Simulation summary

* TaGe2 [I4/mmm, tetragonal], +2% uniaxial deformation along [100]: PET-OMat-S (machine-learned potential) lowest optical phonon at the zone centre (negative if imaginary) 144.6 cm⁻¹
* GaInSSe, two-dimensional crystal, strained +3% along both in-plane axes: PBE+D3(BJ) lowest optical phonon at the zone centre (negative if imaginary) 49.24 cm⁻¹
* GaInPAs [R3m, rhombohedral], (0001)-plane biaxial strain: -0.5%: PET-OMat-S (machine-learned potential) lowest optical phonon at the zone centre (negative if imaginary) 53.59 cm⁻¹
* ZB InP, (001)-plane biaxial strain: +0.5%: PBEsol+D3(BJ) lowest optical phonon at the zone centre (negative if imaginary) 308.2 cm⁻¹
* AgF [Pm-3m, cubic], (001)-plane biaxial strain: -1%: LDA lowest optical phonon at the zone centre (negative if imaginary) 183.5 cm⁻¹
* NaCuSe [P4/nmm], -1% uniaxial strain along [110]: CHGNet 0.3.0 (machine-learned potential) lowest optical phonon at the zone centre (negative if imaginary) 35.23 cm⁻¹
* TiZrPb2O6 [P4/mmm, tetragonal]: PBE lowest optical phonon at the zone centre (negative if imaginary) -231.9 cm⁻¹
* MgHgNF [P3m1]: SevenNet-0 (machine-learned potential) lowest optical phonon at the zone centre (negative if imaginary) -63.11 cm⁻¹